Simulation summary

CaScB4 (space group P6/mmm, No. 191)
functional: r2SCAN
unscreened Drude plasma energy: 3.95 eV
lowest principal unscreened plasma frequency: 1.41 eV
lowest plasmon frequency: 18.16 eV
absorptance averaged over the solar spectrum in the opaque limit: 55 %
light transmittance τ_v of a 10 nm layer: 41 %
hyperbolic bandwidth: 0.44 eV

Ca2InS4 (space group P-1)
functional: r2SCAN
theoretical minimum direct band gap: 2.17 eV

BaMgPt2Zn (space group I-4m2)
functional: r2SCAN
mean atomic volume: 21.6 Å³/atom

FeCo3 (space group Immm, No. 71)
functional: r2SCAN
ε″ (interband, 0.5 eV): 45
ε″ (interband, 0.75 eV): 22
ε″ (interband, 1 eV): 16
ε″ (interband, 1.25 eV): 11
ε″ (interband, 1.5 eV): 9.7
ε″ (interband, 2 eV): 14

YRh3Si7 (space group R-3c, No. 167)
functional: r2SCAN
color coordinate L*: 75
CIELAB a*: 0.00
CIELAB b* (+ yellow, − blue): -2
CIE 1976 a,b chroma: 2

Pt2PdGe (space group C2/m)
functional: r2SCAN
Pd–Ge nearest-neighbor distance: 2.44 angstrom
Pt–Ge nearest-neighbor distance: 2.49 angstrom

Pb2Ga2S5 (space group Pbca, No. 61)
functional: r2SCAN
theoretical lowest direct bandgap including spin-orbit interaction: 1.72 eV

Sr2PdZn5 (space group Cmcm, No. 63)
functional: r2SCAN
ε′(633 nm): -13
absorptive part ε_2 of the complex permittivity for 633 nm light: 17

Cs2MgI2Br2 (space group I4/mmm, No. 139)
functional: r2SCAN shifted to the HSE06 gap + spin-orbit coupling
refractive index n (λ → ∞): 1.79
clamped-ion dielectric permittivity ε(∞): 3.19
real refractive index (589 nm): 1.83
Δn(λ → ∞): 0.020
Δn(589 nm): 0.027
reciprocal dispersive power: 26

NaCaLaCl6 (space group P-31c)
functional: r2SCAN+rVV10
⟨q_Bader⟩(Na): 0.90 e
⟨q_Bader⟩(Ca): 1.59 e
⟨q_Bader⟩(La): 2.13 e
⟨q_Bader⟩(Cl): -0.77 e

Zn4B6O12S (space group I-43m)
functional: r2SCAN
energy spacing of the two uppermost valence bands: 0.00 eV

Ba2CaV2Si4O14 (space group P1, No. 1)
functional: r2SCAN+U
Curie–Weiss θ: -76 K